Q: What does DFT-PBE give for the lanthanum zinc titanium oxide La2ZnTi3O10 (I-4m2, tetragonal) ((110) biaxial strain, ε = +0.8%)?
A: The strain perpendicular to the (110) plane is -0.589 %.

Task: estimate the DFT-PBE result for CuAu-type MgIn ((110) biaxial strain, ε = +2%).
Answer: strain perpendicular to the (110) plane -1.107 %

Task: estimate the DFT-PBE result for the tungsten tin oxide WSnO4 (P4/mmm, tetragonal) ((110) biaxial strain, ε = +1.2%).
Answer: strain perpendicular to the (110) plane -0.391 %

Q: What does DFT (LDA) give for Ni6SbTe2 (I4mm, tetragonal) ((110) biaxial strain, ε = +1%)?
A: The strain perpendicular to the (110) plane is -1.165 %.